Calculated properties

| compound | symmetry | system | functional | remark | result |
|---|---|---|---|---|---|
| IrAl | Pm-3m | bromine interstitial (Brᵢ), most stable position, Br coordination: 2 Al + 4 Ir, Br source: Br₂(g) | r²SCAN | not checked against measurements; the real crystal is probably full of vacancies, unlike this ideal one; the small cell strains the interstitial, raising its energy | solution energy (without zero-point energy) 11.12 eV; solution energy (with zero-point energy) 11.16 eV |
| 2H-WSe2 | P63/mmc | Mo on W's site next to interstitial H, 2H polytype, at the measured lattice, charge 0, C2v symmetry, local vibrational mode: the highest of 3 | r²SCAN | - | isotope shift of the harmonic wavenumber (D in place of the defect's H) -386.0 cm-1; harmonic H/D wavenumber ratio (D in place of the defect's H) 1.410 |